| crystal | symmetry | theory | unit-cell parameter a [Å] | c-axis lattice parameter [Å] |
|---|---|---|---|---|
| RuCoNiAl₃ | P4mm | GGA-PBEsol | 2.925 | 8.500 |